DFT results

CuSn3O4 (space group P4/mmm)
functional: rev-vdW-DF2
lattice constant a: 3.417 Å
unit-cell parameter c: 10.77 Å
D$_{calc}$: 6.387 g/cm^3
mean nearest-neighbour distance: 2.140 Å

Al4P2AsSb (space group P-42m)
functional: PBEsol
speed of sound (shear waves, polycrystal): 3.425 km s⁻¹
θ$_{D}$ from the mean sound velocity: 398.6 K